Computed values

r²SCAN+rVV10 gives Eu4AsS3 (I4/mmm) a Eu–S nearest-neighbor distance of 2.92 angstrom and a Eu–As nearest-neighbor distance of 2.95 angstrom.
r2SCAN predicts that tetragonal AcBiV2O8 (I-4m2) has a me* (DOS) of 3.4 m_0, a Nc at 300 K of 1.6e+20 cm^-3, an energy separation between the two lowest conduction bands of 0.27 eV, a mh of 4.0 m_0, a hole DOS effective mass of 6.7 m_0 and an effective density of states in the valence band at 300 K of 4.3e+20 cm^-3.
r2SCAN gives Yb2Ni12P7 (P-6) a real relative permittivity (n² − k²) at 633 nm of -2.3 and an ε2 at 633 nm of 15.
r²SCAN+U predicts that PbCu3TeO7 (Pnma) has a calculated minimum direct band gap of 1.47 eV and a calculated energy gap including spin-orbit interaction of 1.27 eV.
r2SCAN gives Heusler ScPd2In a real relative permittivity (n² − k²) at 633 nm of -3.6 and an ε2 at 633 nm of 5.2.
r2SCAN gives hexagonal Zr6FeAl2 (P-62m) an incompressibility of 102 GPa.
r2SCAN gives YMnGe (Pnma) a 4p orbital population per Ge atom (occupied states) of 3.5 and a mean energy of the filled germanium 4p states measured from the Fermi level of -2.75 eV.
r2SCAN predicts that Sb-121 Moessbauer spectrometry of orthorhombic Sr2GaSbS5 (Cmc21) has a chemical isomer shift of antimony with respect to InSb of -7.55 mm/s, a Sb Mössbauer quadrupole coupling constant e²qQ of 7.62 mm/s, an EFG tensor eigenvalue Vzz for Sb of -17.4 ×10²¹ V/m² and a Sb quadrupolar asymmetry parameter ηQ of 0.06.